Calculated properties

Q: What does RPBE give for PtSi [Pnma] (MnP-type phase, cell edges b < a < c, stretched along [100] with zero transverse and shear stresses) (remark: not checked against measurements; in r2SCAN the structure is unstable, or nearly so, even before it's strained; earlier instabilities weren't tested)?
A: The engineering tensile strain at the peak stress is 12.5 %.